Computed values

[optB88-vdW//r2SCAN+rVV10] amorphous SiO2 with 4.1 OH per nm², HfCl4 adsorbed on a full inhibitor layer of 1,3-diisopropylimidazol-2-ylidene (bound by IiPr + H* → C9H17N2*; 0.7 per nm²), 1.45 nm² cell (remark: not checked against measurements; includes a rearrangement of the surface; one patch of a glass that a learned potential made; the slab has a lower form): non-dissociative adsorption energy (negative if bound) = -2.37 eV
[optB88-vdW//r2SCAN+rVV10] hydroxylated monoclinic HfO2(-111), with 2.3 terminal OH and 2.3 bridging OH per nm², (dimethylamino)trimethylsilane adsorbed, 1.31 nm² cell (remark: not checked against measurements): non-dissociative adsorption energy (negative if bound) = -1.22 eV
[rev-vdW-DF2//r2SCAN+rVV10] bare Ru(0001), acetone adsorbed, 1.01 nm² cell (remark: this method missed its lab check on desorption): non-dissociative adsorption energy (negative if bound) = -1.06 eV
[rev-vdW-DF2//r2SCAN+rVV10] bare (110) face of molybdenum, Mo(CO)6 adsorbed on a full inhibitor layer of methanethiol (bound by MeSH → CH3S* + ½ H2; 7.8 per nm²), 1.54 nm² cell (remark: not checked against measurements): non-dissociative adsorption energy (negative if bound) = -0.38 eV
[r2SCAN+rVV10] a-Al2O3 slab with 7.2 surface OH per nm², pyrrole adsorbed, 1.11 nm² cell (remark: not checked against measurements; includes a surface proton's move; one patch of a glass that a learned potential made; the slab has a lower form): non-dissociative adsorption energy (negative if bound) = -0.99 eV
[ωB97M-V//r2SCAN+rVV10] amorphous Si3N4 with 4.3 NH2 and 4.3 NH per nm², MoO2Cl2 adsorbed on a full inhibitor layer of acetic acid (bound by AcOH + NH2* → C2H3O2* + NH3; 4.3 per nm²), 1.16 nm² cell (remark: not checked against measurements; one patch of a glass that a learned potential made; the slab has a lower form): non-dissociative adsorption energy (negative if bound) = -1.08 eV
[r2SCAN+rVV10] bare (111) face of copper, tetrakis(dimethylamido)hafnium adsorbed on a full inhibitor layer of CF3COOH (bound by CF3COOH → C2O2F3* + ½ H2; 6.1 per nm²), less one molecule per cell,, 1.48 nm² cell (remark: not checked against measurements): non-dissociative adsorption energy (negative if bound) = -1.19 eV
[r2SCAN+rVV10] bare (110) face of tungsten, trichloro(cyclopentadienyl)hafnium adsorbed on a full inhibitor layer of bis(dimethylamino)dimethylsilane (bound by SiMe2(NMe2)2 → SiC4H12N* + C2H6N*; 1.3 per nm²), 1.48 nm² cell (remark: not checked against measurements): non-dissociative adsorption energy (negative if bound) = -0.57 eV
[r2SCAN+rVV10] O-covered TiN(111) (1 ML O in the sites the next N layer would occupy), 1/3 of the O carrying H, dicarbonyl(methylcyclopentadienyl)(nitrosyl)molybdenum adsorbed, 0.93 nm² cell (remark: not checked against measurements): non-dissociative adsorption energy (negative if bound) = -0.92 eV